{"formula": "Ti3W2", "sg": "R-3m", "xc": "DFT-r2SCAN", "volume [Å³/atom]": 16.4}
{"formula": "LiNbIrAl", "sg": "P4/nmm", "xc": "DFT-PBEsol", "volume [Å³/atom]": 14.9}